Simulation summary

Within HSE06 ΔSCF on r2SCAN+rVV10 geometries, a C atom (in a molecule with no bond to the surface; bonded to 3 H and C) of intact adsorbed BuSH on (101) surface of α-cristobalite SiO₂ with a single-silanol density of 4.9 nm⁻² (surface coverage 0.61 nm⁻²) (remark: its lab check passed, but had no case like this) is found to have a C 1s binding energy (referenced to the vacuum level of the adsorbate-free surface, calibrated to one measured line) of 289.94 eV. A C atom (bonded to 3 H and N; one of 6 alike) of intact adsorbed SiH(NMe2)3 on hydroxylated monoclinic HfO₂ (1̄11) facet with 2.3 terminal OH and 2.3 μ-OH groups per nm² (surface coverage 0.76 nm⁻²) was studied in PBEsol ΔSCF on r2SCAN+rVV10 geometries (remark: its lab check passed, but had no case like this), where its C 1s binding energy (referenced to the vacuum level of the adsorbate-free surface, calibrated to one measured line) equals 290.42 eV. A C atom (in C6H10; bonded to 2 H and 2 C; one of 2 alike) of reacted 3-hexyne (inserted into a surface Si-Si bond) on Si(100)-(2×1):H with H–Si–Si–H dimers (surface coverage 0.85 nm⁻²) was studied in r2SCAN ΔSCF on r2SCAN+rVV10 geometries (remark: other products may be lower), where its C 1s binding energy (referenced to the vacuum level of the adsorbate-free surface, calibrated to one measured line) equals 289.50 eV. Within RPBE ΔSCF on r2SCAN+rVV10 geometries, a C atom (bonded to 2 H, C and Zn, and to Mo of the surface) of intact adsorbed ZnEt2 on bare Mo(110) (coverage 0.89 per nm²) (remark: its lab check passed, but had no case like this; at best metastable, as a reacted form is lower) is found to have a C 1s BE (vs. EF, one-point calibration to experiment) of 283.84 eV.